Computed values

Within r2SCAN, Ba2ZnIn2 in C2/m is found to have a worst-axis ρ0λ of 42.9 ×10⁻¹⁶ Ω m².
Within r2SCAN, orthorhombic Ca12Zn5In in Immm is found to have a worst-axis ρ0λ of 41.7 ×10⁻¹⁶ Ω m² and a spin polarization of the current of -5 %.
Within r2SCAN, orthorhombic Ta3GaN in Cmcm is found to have a worst-axis ρ0λ of 32.9 ×10⁻¹⁶ Ω m².
Within r2SCAN, tetragonal ScRh2Sb in P4/mmm is found to have a worst-axis ρ0λ of 15.1 ×10⁻¹⁶ Ω m².
Within r2SCAN, hexagonal V4GaC2P in P-6m2 is found to have a worst-axis ρ0λ of 37.2 ×10⁻¹⁶ Ω m².
Within r2SCAN+rVV10, trigonal AgTa2S4 in P-3m1 is found to have a worst-axis ρ0λ of 791 ×10⁻¹⁶ Ω m².
Within r2SCAN, hexagonal Nb4SnSiC2 in P-6m2 is found to have a worst-axis ρ0λ of 37.8 ×10⁻¹⁶ Ω m².
hexagonal Y5Sb3 in P63/mcm was studied in r2SCAN+rVV10, where its worst-axis ρ0λ equals 38.9 ×10⁻¹⁶ Ω m² and its spin polarization of the current equals 26 %.
Within r2SCAN, MnPd6Pt2 in C2/m is found to have a worst-axis ρ0λ of 12.3 ×10⁻¹⁶ Ω m².
tetragonal TiRuPtGa in I-4m2 was studied in r2SCAN, where its worst-axis ρ0λ equals 99.6 ×10⁻¹⁶ Ω m².
Within r2SCAN, BaAu8Bi3 in P3m1 is found to have a worst-axis ρ0λ of 43.2 ×10⁻¹⁶ Ω m².
Within r2SCAN+rVV10, monoclinic K2CePaSe4 in P2/m is found to have a worst-axis ρ0λ of 164 ×10⁻¹⁶ Ω m² and a spin polarization of the current of 99 %.
monoclinic Ti4Pt2Zn5 in P2/m was studied in r2SCAN, where its worst-axis ρ0λ equals 32.1 ×10⁻¹⁶ Ω m² and its spin polarization of the current equals 0.0 %.
Within r2SCAN+U, Cd2PtPuO6 in C2/m is found to have a worst-axis ρ0λ of 934 ×10⁻¹⁶ Ω m² and a spin polarization of the current of 100 %.
tetragonal Hf2ZrInN in P4/mmm was studied in r2SCAN, where its worst-axis ρ0λ equals 38.1 ×10⁻¹⁶ Ω m².
Within r2SCAN, MnCo2Pt9 in P4/mmm is found to have a worst-axis ρ0λ of 10.3 ×10⁻¹⁶ Ω m² and a spin polarization of the current of 16 %.